ZB InP, In_{P} defect, charge 0, spin 1, about C3v symmetry, nucleus: In with 3 P at 2.56 to 2.57 Å and 1 In at 2.65 Å, 2.65 Å from the atom with the most spin / r2SCAN on HSE06 geometries / N↑ − N↓ in the atom's Voronoi cell: 0.002 electrons
BN (F-43m), H_{i}-V_{B} associate, charge 0, spin 1, about C3v symmetry, nucleus: N with 1 H at 1.02 Å and 3 B at 1.55 Å, 2.76 Å from the atom with the most spin / hybrid DFT (HSE06) / a_iso(¹⁴N): -3.31 MHz / dipolar hyperfine coupling T of ¹⁴N (A∥ = A_iso + 2T): -0.28 MHz / ¹⁴N nuclear quadrupole coupling constant: 0.21 MHz / EFG asymmetry parameter η: 0.00 / N↑ − N↓ in the atom's Voronoi cell: 0.000 electrons / s-projected spin magnetization within the atom's PAW sphere: -0.002 electrons